Computed values

formula & symmetry & system & theory & remark & result \\
\hline
4H-silicon carbide & - & Be atom occupying a Si lattice site, 4H polytype, charge -1, spin 1/2, on the hexagonal site of Si, about Cs symmetry, nucleus: C with 4 Si at 1.88 to 1.90 Å, 2.95 Å from the atom with the most spin & PBEsol on HSE06 geometries & - & ¹³C Fermi contact term a 7.77 MHz; dipolar ¹³C hyperfine coupling constant T (A∥ = a_iso + 2T) 4.34 MHz; Voronoi atomic spin population ρ 0.040 electrons \\
the reaction CH3OH* → CH3* + OH* on Mo(321) precovered with 1.8 acac per nm² & - & 1.67 nm² cell, acac: acetylacetonate & optB88-vdW//rev-vdW-DF2 & the same calculation in rev-vdW-DF2 missed its lab check on clean surfaces' barriers; the layer has a lower arrangement that the search missed; the program warned about an electronic state; the clean surface's cell may differ in width & TS energy shift, covered minus clean surface, gas-referenced -0.01 eV \\
a-SiO2 surface at a coverage of 4.1 OH/nm² & - & band of the antisymmetric C-H stretch of CH3 bonded to O (2 modes per cell) at the reacting site after the step O-H* + SiMe3(OMe) → O-SiMe2(OMe)* + CH4, 1.5 nm² surface cell & r²SCAN+rVV10 & one small patch, and a learned potential made the glass; the product may have lower forms & average length of the stretching bonds 1.092 angstrom; Cartesian interatomic force constant along the bond 30.1 eV/Å² \\
beta-silicon nitride & - & Tc atom occupying a Si lattice site, total magnetic moment 1 μB for q = -2 and 0 μB for q = -3, metastable configuration at q = -2 & DD-r²SCAN & one charge is never the lowest (negative U); such values missed their lab check & vertical emission energy for radiative capture of an electron by the defect in charge state -2 2.16 eV; vertical photoionisation energy for electron release from charge state -3 3.72 eV; E_em^vert (h⁺ capture, initial q = -3) 3.23 eV; Franck-Condon photoionization energy for hole release from charge -2 4.79 eV \\
IGZO (InGaZnO4) & P2/m, monoclinic & Li–W defect pair (Li_Zn–W_In), Ga and Zn ordered in rows, charge 0, spin 1, on the In site with 6 O at a mean 2.19 Å, about C1 symmetry, nucleus: O with 1 W at 1.98 Å, 1 Li at 2.05 Å and 2 In at 2.17 to 2.21 Å, 1.98 Å from the atom with the most spin & PBEsol on HSE06 geometries & sensitive to the k-mesh & isotropic hyperfine parameter a for ¹⁷O -6.75 MHz; anisotropic ¹⁷O hyperfine coupling constant b (A∥ = a + 2b) -2.75 MHz; quadrupolar coupling constant χ of oxygen-17 2.22 MHz; Voronoi atomic spin population ρ 0.048 electrons \\
gaseous AlCl2(NH3) & - & name: amminedichloroaluminium & G0W0@ωB97X-D3(BJ)//ωB97X-D3(BJ) & not checked against measurements & E_B of occupied level 7 (numbered from the HOMO, degenerate levels grouped) 15.9 eV; E_B of occupied level 8 (numbered from the HOMO, degenerate levels grouped) 19.2 eV; E_B of occupied level 9 (numbered from the HOMO, degenerate levels grouped) 24.2 eV; E_B of occupied level 10 (numbered from the HOMO, degenerate levels grouped) 30.4 eV \\
conversion of adsorbed Al(CH3)3 and adsorbed NiCl2 into adsorbed Al(CH3)3Cl and adsorbed NiCl on Al-terminated NiAl(100) & - & - & RPBE//rev-vdW-DF2 & this method puts whole depositions too far uphill; a bond is so stretched that an adsorbate may be little more than its pieces & ΔE_rxn (species adsorbed separately) 0.13 eV \\
θ-alumina & - & Hf–vacancy defect pair (Hf_Al–Vac_O), charge 0, spin 1/2, on the Al site with 6 O at a mean 1.93 Å and the O site with 3 Al at a mean 1.79 Å, about Cs symmetry, nucleus: O with 3 Al at 1.79 to 2.03 Å and 1 Hf at 2.15 Å, 2.15 Å from the atom with the most spin, mean of 2 alike & DD-PBE0 on HSE06 geometries & - & isotropic hyperfine parameter a for ¹⁷O -0.76 MHz; anisotropic ¹⁷O hyperfine coupling constant b (A∥ = a + 2b) -2.19 MHz; quadrupolar coupling constant χ of oxygen-17 -1.32 MHz; Voronoi atomic spin population ρ 0.029 electrons \\
reaction Ti(N(CH3)2)2Cl2* → Ti(N(CH3)2)2Cl* + Cl* on Si-terminated C54-TiSi2(111) precovered with 3.7 N(CH3)2 per nm² & - & supercell area of 1.36 nm² & harmonic transition-state theory on RPBE//rev-vdW-DF2 & the saddle has no imaginary mode on a rigid slab; the surface itself rearranges; the layer rearranges into a higher form than its reference, and a lower one may exist; may be too fast, as any rise to the separated fragments isn't counted; the reactant is unbound in this method, so this means little & log10 k_fwd (s⁻¹) at 200 °C -32.1; log10 k_fwd (s⁻¹) at 300 °C -24.7; log10 k_fwd (s⁻¹) at 400 °C -19.5 \\
HZO (HfZrO4) & Pc, monoclinic & Al–Sc defect pair (Al_Zr–Sc_Hf), polar orthorhombic phase, Hf and Zr in alternate (001) planes, charge -1, spin 1/2, about C1 symmetry, nucleus: Zr with 7 O at 2.01 to 2.41 Å, 2.41 Å from the atom with the most spin & r²SCAN on HSE06 geometries & this charge is never the stable one & ⁹¹Zr nuclear quadrupole coupling constant (NQCC) -33.7 MHz; Voronoi atomic spin population ρ -0.011 electrons \\
hexagonal La2O3 & P-3m1 & Ti on La's site, net spin 0 μB at charge +1 and 1 μB at charge 0 & r²SCAN + one-dimensional multiphonon theory with HSE06 coupling & from an extrapolated curve; such values missed their lab check badly, and real capture can be far faster & direct multiphonon electron capture cross-section at room temperature, charge state +1 2.7e-15 cm² \\
PdSi & Pnma & free-standing 1.21 nm thick (010) film, 7 atomic layers, 300 K, current along [001] & PBEsol on rescaled r²SCAN geometries & not checked against measurements & ballistic-limit G/W 6.08 G₀/nm; ballistic conductance per unit area 0.392 ×10¹⁵ S/m²; area-normalized ballistic conductance relative to bulk 0.847; electrical conductivity normalized to the bulk value for the same constant relaxation time 0.532 \\
wurtzite aluminum nitride & P63mc, hexagonal & Zn–H defect pair (Zn_Al–H_i), μ_tot(q = -1) = 1 μB, μ_tot(q = -2) = 0 μB & HSE06 hybrid DFT & one charge is never the lowest (negative U); the pair isn't bound at some charges; such barriers missed their lab check, and real ones can be far lower & classical activation energy for electron capture at charge -1, from the CC diagram 0.22 eV; Marcus barrier for conduction-band electron capture by the -1 charge state 0.33 eV; Marcus-theory energy barrier to hole capture, initial charge -2 0.40 eV \\
m-hafnium oxide & - & hafnium–oxygen divacancy (Vac_Hf–Vac_O), O site, CN = 3 (Hf), d_avg = 2.08 Å, M = 0 μB (q = -2), 1 μB (q = -3), metastable at q = -3 & HISS & this method missed its lab check & (-3/-2) CTL above the VBM 5.91 eV; (-3/-2) CTL below the CBM 0.67 eV \\
amorphous HfO2 on amorphous SiO2 & - & Hf atom (bonded to 8 O at 2.03 to 2.80 Å; bonded to the added O; 2.1 Å into the amorphous HfO2 from the interface) at interstitial O (charge -2; 2.8 Å into the amorphous HfO2 from the interface) in a stack & r²SCAN ΔSCF on HSE06 geometries & atoms' shifts narrowly missed their lab check; one small model of the interface; includes a wider rearrangement of the stack; atoms move off their sites; the frozen core made Hf's shifts 21% too large in test molecules & Hf 4f core-level shift (CLS) referenced to the same atom in the defect-free cell -0.85 eV \\
MoCl5* + Si* → MoCl4* + SiCl* on tetragonal MoSi2(110) with mixed Mo/Si termination & - & - & harmonic transition-state theory on RPBE//rev-vdW-DF2 & - & log10 k_fwd (s⁻¹ per site, unit coverages) at 200 °C 6.3; log10 k_fwd (s⁻¹ per site, unit coverages) at 300 °C 7.4; log10 k_fwd (s⁻¹ per site, unit coverages) at 400 °C 8.3; common logarithm of the rate constant of the back reaction in s⁻¹ per site, at 300 °C and unit coverages 3.6 \\
H_i in a-In-Ga-Zn-O (In:Ga:Zn = 1:1:4) & - & 156-atom cell, configuration 2, Fermi energy at the conduction band edge, ½H2 reference & HSE06 hybrid DFT & a learned potential made the glass; the activation energy is too high, to judge by measurements & combined formation (lowest) and long-range migration energy, E_f + E_b, in the +1 charge state 0.01 eV \\
Ge dangling bond bonded to two Si atoms and one Ge atom near the interface between SiO2 and fully relaxed Si0.5Ge0.5(001) & - & 0.5 Å into the Si0.5Ge0.5 from interface 2, total charge +1, reaction: Ge-H + H on an anion → bare Ge + H2 & HISS & one path at one site in one model; the same calculation in HSE06 missed its lab check & energy barrier from the initial state to the transition state 0.76 eV; reverse barrier 0.41 eV; reaction energy, ΔE 0.36 eV \\
outward migration of nitrogen at Ru(10-10) & - & N_sub → N_ads between lowest-energy sites, starting depth ≤ 2.15 Å, weakest-bound of 3 adatoms per cell (4.3 nm⁻²), the rest coadsorbed & RPBE + harmonic transition-state theory on rescaled rev-vdW-DF2 geometries and vibrations & not checked against measurements & log₁₀[k(200 °C)/s⁻¹] 12.9; log₁₀[k(300 °C)/s⁻¹] 12.9; log₁₀[k(400 °C)/s⁻¹] 12.9 \\
an extra Co atom in amorphous Al2SiO5 & - & charge +1, Fermi level at mid-gap, mean over cells' lowest sites & PBEsol on r²SCAN geometries & not checked against measurements; a learned potential made the glass & solution energy referenced to bulk Co 2.48 eV; solution energy relative to an isolated Co atom -3.34 eV \\
added Ti atom in a-Al3O3N & - & E_F − E_VBM = E_g/2 & HSE06 on r²SCAN geometries & not checked against measurements; a learned potential made the glass & equilibrium charge state 3 e \\
a-InGaZnO (In:Ga:Zn = 3:2:1) & - & In atom (bonded to 6 O at 2.12 to 2.19 Å), pristine, quenched model 3 & r2SCAN meta-GGA & such values missed their lab check, which had only other elements; a learned potential made the glass; the sign means little, as η is near 1 & ¹¹⁵In quadrupolar coupling constant C_Q 88 MHz; EFG asymmetry parameter η 0.90 \\
MgO & Fm-3m & Os on Mg's site, charge +2, spin 1, about D4h symmetry, nucleus: Os with 6 O at 1.98 to 2.05 Å, part of the defect and with the most spin & HSE06 hybrid DFT & transition-metal guests' couplings missed their lab check; the orbital term is left out, and may be large; the isotropic part lacks core polarization; in a test radical the isotropic part was over 25% off the all-electron value & b(¹⁸⁹Os) (with A∥ = a + 2b) 44.0 MHz \\
initially bare Si(100), with buckled dimers (p(2×2)), then modified (added Br: 10.2 per nm²) & - & recoil ejection of Br from the surface, kick along the outward normal to the Br atom, which has 1 Br-Si bond to the surface and is outermost, 1.18 nm² cell at 0 K & RPBE on r²SCAN geometries & the same calculation in r2SCAN missed its lab check on differences between elements' cohesive energies & neutral Br removal energy at frozen geometry 3.09 eV \\
tantalum disilicide (TaSi2) & P6222, hexagonal & Fe atom occupying a Ta lattice site, chemical-potential range limited by precipitation of the pure elements or by vacancies forming spontaneously, without other compounds as competing phases & PBEsol on r²SCAN geometries & not checked against measurements & heat of solution of bulk iron at the Ta-rich limit 1.60 eV; heat of solution of bulk iron at the Si-rich limit -0.14 eV \\
bilayer of GaSe-type GaInSe2 (Se-Ga-In-Se from the bottom) on SnSe2 in AbC BccB stacking & - & stacking sequence read from the bottom up, capital letters denote anions, lattice-matched by strain & HSE06 on r²SCAN+rVV10 geometries & not checked against measurements & computed E_gap 1.12 eV \\
the gas-phase dissociative ionization e⁻ + V(OH)(OEt)3 → V(OEt)3⁺ + OH + 2 e⁻ & - & - & ωB97M-V//ωB97X-D3(BJ) & not checked against measurements & thermochemical threshold at 0 K 10.44 eV \\
the product complex of the gas-phase ligand exchange HfH2Cl2 + SiH4 → HfH3Cl + SiH3Cl & - & singlet & ωB97X-D3(BJ) & - & d(Si–Cl) for the bond formed by the reaction 2.12 angstrom; Si-Cl Mayer bond order (bond formed by the reaction) 0.94 \\
Mg diffusion in the fcc Cu matrix, away from grain boundaries & - & - & r2SCAN meta-GGA & this method missed its lab check & excess energy of Mg on a substitutional site over the most favorable Mg configuration there 0.00 eV; excess energy of the Mg_Cu–V_Cu defect complex over the most favorable Mg state there 1.02 eV \\
initially clean GaAs(110) with 1.5 Cl atoms added per nm² & - & recoil ejection of GaCl from the surface, recoil group: whole GaCl, direction: outward normal, Ga-As bonds to surface: 3, depth of group's Ga below highest atom: 1.79 Å, cell: 1.35 nm², temperature: 0 K & r2SCAN meta-GGA & - & pre-kick mean Ga-As bond length to the surface 2.48 angstrom; Ga–Cl distance inside the group before the recoil kick 2.18 angstrom; net Bader charge on the group before the kick 0.32 e; q_Bader of the kicked Ga (before the kick) 0.93 e; avg. Bader charge (bonded As neighbors, pre-kick) -0.45 e \\
antimony telluride (Sb2Te3) & - & Te knock-on, tetradymite structure, 3-fold coordinated by Sb, 140-atom supercell at 0 K, r2SCAN+rVV10 lattice constants, recoil ~3° from [10-10] and 64° from a bond direction, impact parameter 1.8 Å with the Sb atom 4.9 Å ahead & r²SCAN molecular dynamics & - & maximum displacement of the primary knock-on atom after a recoil of 6.91 eV 2.89 angstrom; maximum displacement of the primary knock-on atom after a recoil of 7.57 eV 3.18 angstrom; maximum displacement of the primary knock-on atom after a recoil of 8.29 eV 3.94 angstrom \\
amorphous In-Zn oxide (In:Zn = 1:5) & - & Zn atom (neighbours O at 1.97, 2.01 and 2.03 Å; H at 1.67 Å; nearest metal Zn at 2.67 Å; 1.67 Å from the defect) at an O vacancy holding one H (charge +1; as H on metal; the missing O was bonded to 4 Zn; nearest metals Zn at 1.9 Å, Zn at 2.0 Å, Zn at 2.2 Å, Zn at 2.3 Å and Zn at 2.7 Å) & HSE06 ΔSCF on r²SCAN geometries & not checked against measurements; a learned potential made the glass; without the cell's charged background, about 0.2 eV higher per unit of positive charge & Zn 2p chemical shift in binding energy, referenced to the average of all Zn sites in the defect-free film 0.36 eV \\